| crystal | symmetry | case | theory | mean NN distance [Å] | geometric slab thickness excluding atomic radii [Å] | minimum interatomic distance [Å] |
|---|---|---|---|---|---|---|
| Ge2 Ir1 Ru1 | Pmn2_1 | (010) surface, 17.6 Å film | PBEsol | 2.477 | 16.72 | 2.448 |